At the PET-MAD-S 1.6+D3(BJ) (machine-learned potential) level, SnGeS<sub>3</sub>Se (P3m1) (1 + 1 superlattice) shows a formation energy of -0.39 eV per atom.